crystal  space group  case  theory  remark  result
CrFeTa2  Fm-3m  Cu_Fe defect, 1 out of 8  PBEsol  -  N(E) within ~0.4 eV of EF 0.638 states/eV per atom
SnSi5C3Ge3  Pmm2  neutral C vacancy (site 3 of 3), 48-atom cell  HSEsol  -  N(E) within ~0.4 eV of EF 0.113 states/eV per atom
S2Te4Zr3  P3m1  -  HSE06+D3(BJ)  -  N(E) within ~0.4 eV of EF 0.170 states/eV per atom; polycrystalline shear modulus in the Voigt-Reuss-Hill approximation 29.24 GPa; Young's modulus (Voigt–Reuss–Hill average) 70.35 GPa; elastic constant C11 101.6 GPa; elastic constant C12 20.27 GPa; elastic constant C13 14.85 GPa
Sb2ZnZr6  P31m  V_Zr^0 defect (11-fold site), supercell size: 27 atoms  PBEsol  -  N(E) within ~0.4 eV of EF 0.904 states/eV per atom
AlF6In2  C2/m  -  BLYP  -  N(E) within ~0.4 eV of EF 0.060 states/eV per atom
Mo3Si4Ti2  P21/c  -  AM05  -  N(E) within ~0.4 eV of EF 0.702 states/eV per atom
NbB2  P-3m1  Ge substituting for Nb, 1 in 18  HISS  -  N(E) within ~0.4 eV of EF 0.258 states/eV per atom
AgAl5Co2Cu2  Cm  Cu_i^0 defect, supercell size: 30 atoms  r2SCAN+SOC  doubtful: the average over energy may be far from the value at the Fermi level itself, and can even change the other way  N(E) within ~0.4 eV of EF 0.363 states/eV per atom
Al3Ca2MgPt4  P-4m2  In_Mg defect, 1 out of 4  HISS  -  N(E) within ~0.4 eV of EF 0.320 states/eV per atom
Mo2RuTi2  I4/mmm  Sc_Ti defect, 1 out of 10  HSE06  -  N(E) within ~0.4 eV of EF 0.472 states/eV per atom
ordered Ga0.75Al0.25Sb  I222  Mg_Ga defect (site 2 of 2), 1 out of 9  AM05  -  N(E) within ~0.4 eV of EF 0.382 states/eV per atom
Ru2BiO6  P-31m  -  LDA  -  N(E) within ~0.4 eV of EF 0.773 states/eV per atom
face-centered cubic platinum  -  -  r2SCAN  -  N(E) within ~0.4 eV of EF 1.483 states/eV per atom
L12 CoPt3  -  Co-site vanadium, 1 out of 8  PBEsol+SOC  -  N(E) within ~0.4 eV of EF 1.333 states/eV per atom; net μ_spin per cell 18.04 Bohr magnetons; largest atomic spin magnetic moment 1.909 Bohr magnetons; maximum on-site orbital magnetic moment (absolute value) 0.060 Bohr magnetons
face-centered cubic palladium  -  Hf_Pd defect, 1 out of 27  PBEsol  -  N(E) within ~0.4 eV of EF 1.429 states/eV per atom
Y3Ag3Al7Ge  P-1  middle pair  r2SCAN  -  N(E) within ~0.4 eV of EF 0.377 states/eV per atom; pair interaction energy (negative = attractive) -0.057 eV
Co4NbW  P-3m1  -  HSE06  doubtful: the cell isn't fully relaxed  N(E) within ~0.4 eV of EF 0.794 states/eV per atom
Ba2SnGe  P21/m  neutral Ba vacancy (next to 8 Ba, 3 Ge and 4 Sn), 32-atom cell  PBEsol  -  N(E) within ~0.4 eV of EF 0.448 states/eV per atom
Ba2Pd4SbBi3  C222  -  r2SCAN  -  N(E) within ~0.4 eV of EF 0.506 states/eV per atom
AlFeHfPt  F-43m  V_Hf^0 defect, supercell size: 32 atoms  rVV10  -  N(E) within ~0.4 eV of EF 0.547 states/eV per atom; spin polarization ratio near the Fermi energy 6.20 %; net μ_spin per cell 12.08 Bohr magnetons; largest atomic spin magnetic moment 2.298 Bohr magnetons
In4PdSr  P21/m  Ni_Pd defect, 1 out of 4  HSE06  -  N(E) within ~0.4 eV of EF 0.340 states/eV per atom
Sc4Cu2ZnAl  R-3m  neutral Zn-on-Cu antisite, 32-atom cell  r2SCAN  -  N(E) within ~0.4 eV of EF 0.723 states/eV per atom
NiSi6W9  C2  V_Si^0 defect (next to 2 Si and 8 W), supercell size: 32 atoms  r2SCAN+rVV10  -  N(E) within ~0.4 eV of EF 0.456 states/eV per atom
BaCu3Ni2  Cmcm  Mn_Ni defect, 1 out of 8  vdW-DF-cx  -  N(E) within ~0.4 eV of EF 0.707 states/eV per atom; spin polarization ratio near the Fermi energy -9.09 %; net μ_spin per cell 4.582 Bohr magnetons; largest atomic spin magnetic moment 3.515 Bohr magnetons
Cr12GaSn2  I4/m  -  r2SCAN  -  N(E) within ~0.4 eV of EF 0.619 states/eV per atom; excess enthalpy over a mechanical mixture of I4/m Cr4Sn and I4/m Cr4Ga 1.472 meV atom⁻¹
Nb6Zn7  R-3m  Ga_Zn defect (6-fold site), 1 out of 28  r2SCAN+D3(BJ)+SOC  -  N(E) within ~0.4 eV of EF 0.579 states/eV per atom
GaIr2NiZn2Zr3  Cm  -  HSE06  -  N(E) within ~0.4 eV of EF 0.505 states/eV per atom
GePt9Ti2  P4/mmm  V_Pt^0 defect (site 3 of 4), supercell size: 24 atoms  LDA  doubtful: the average over energy may be far from the value at the Fermi level itself, and can even change the other way  N(E) within ~0.4 eV of EF 0.513 states/eV per atom
Zr3Pt2AuAl3  P31m  Ni substituting for Pt, 1 in 6  r2SCAN  -  N(E) within ~0.4 eV of EF 0.493 states/eV per atom
GaPTa4  P4/mcc  Zn_Ga defect, 1 out of 4  SOGGA  -  N(E) within ~0.4 eV of EF 0.548 states/eV per atom
Bi3GePd4Sr2  P-4m2  -  MS-B86bl  -  N(E) within ~0.4 eV of EF 0.494 states/eV per atom
InMoNb14  P4/mmm  Nb-site vanadium (site 2 of 5), 1 out of 28  r2SCAN  -  N(E) within ~0.4 eV of EF 1.059 states/eV per atom